Calculated properties

At the r²SCAN level, RuW₂N₃ (space group Cm) shows an electron-phonon coupling strength λ of 0.581 and a mean free path of electrons at room temperature of 3.781 nm.

According to r2SCAN+D3(BJ), NbPt2S3Se3 (space group P3m1) (remark: without LO-TO splitting) has a top zone-centre optical mode of 340 cm-1.

At the GGA-PBEsol level, Ga₅Al₃Sb₇As (space group Pm) shows an electron effective mass m* of 0.03 m_e.

According to HISS, NbW₂Mo₅ (space group I4/mmm) has a theoretical bandgap of 0.0 eV.

According to optPBE-vdW, CoIrNi₂Cu₈ (space group I4/mmm) has a cell volume per atom of 12 A^3/atom.

According to DFT-LDA, lonsdaleite-type Sn has a N(E) within ~0.2 eV of E_F of 0.065 states/eV per atom.

At the PET-OMat-S+D3(BJ) (machine-learned potential) level, Sb4O2S2TeSe (space group Cm) (+2% uniaxial strain along [010]) shows a cell volume per atom of 23 A^3/atom.

At the r²SCAN level, Li₂HfWO₆ (space group R-3) shows an electron effective mass m* of 0.71 m_e.

At the SOGGA level, CuIrGeS₄ (space group Imma) shows a harmonic mean of the directional hole effective masses of 0.524 m_e.

According to GGA-PBEsol, AgZnIn2 (space group Amm2) (remark: without LO-TO splitting) has a top zone-centre optical mode of 173 cm-1.

According to r2SCAN0, Te₂Se (space group R3m) (ε_biax = -3% in the (0001) plane) has a theoretical lowest direct band-gap energy E_dir of 1.741 eV.

Experimentally, Cu0.75Ni0.25 (alloy, Fm-3m) has a band gap of 0 eV (metallic, no gap). At the HSE level, Cu₃Ni (space group Pmm2) shows a theoretical bandgap of 0.0 eV.

According to r²SCAN, Sc₂As (space group P-62m) has a ΔE_f of -1.1 eV/atom.

According to r²SCAN, Cd₂ZnTe₃ (space group P3m1) (under biaxial strain of +1% in the (0001) plane, other dimensions fixed) (remark: without LO-TO splitting) has a top zone-centre optical mode of 175 cm-1.

At the r²SCAN level, Mo₂GeSi₃ (space group P4/nmm) shows a N(E) within ~0.4 eV of E_F of 0.110 states/eV per atom.

According to B1WC, InAl₂P₂As (space group P3m1) (ε_biax = +3% in the (10-10) plane) has a theoretical lowest direct band-gap energy E_dir of 1.398 eV.

According to mBJ, BaCaAs2 (space group P-6m2) (-1% uniaxial strain along [1-100]) has a theoretical bandgap of 0.6 eV.

At the AM05 level, TaNi₂In (space group Fm-3m) (remark: doubtful: it includes the strain energy of another functional's geometry) shows a ΔE_f of -0.2 eV/atom.

At the vdW-DF2 level, Bi₂Te₅ (space group C2/m) shows a cell volume per atom of 42 A^3/atom.

At the PET-OMAD-S (machine-learned potential) level, Zn4SSe2Te (space group I-42m) shows a lowest optical-branch frequency at the BZ center (negative for an imaginary mode) of 63.05 cm-1.

According to r2SCAN+D4, LiLuC₂O₆ (space group R-3) has a theoretical bandgap of 5.2 eV.

According to optPBE-vdW, MgCdZnSe₃ (space group Imm2) has a harmonic mean of the directional hole effective masses of 0.311 m_e.

According to r²SCAN, LiNbO3-type ZnGeO₃ has a direction-averaged optical dielectric constant of 4.293, a directionally averaged long-wavelength refractive index of 2.072 and a Δn (n_e − n_o) of -0.025.

At the AM05 level, TaNbSi₂P₂ (space group P4mm) shows a N(E) within ~0.2 eV of E_F of 0.238 states/eV per atom.